Computed values

Q: What does DFT-HSE06 give for a V_O–F pair near the monoclinic HfO₂(001)/amorphous SiO₂ heterointerface (d = 0.8 Å from interface 2 into m-HfO₂) (remark: one site in one model; includes a wider rearrangement of the stack; not checked against measurements)?
A: The binding energy (positive if bound) relative to interstitial F 3.4 Å into the monoclinic HfO2 (Fermi level at the CBM of monoclinic HfO2) is 1.36 eV.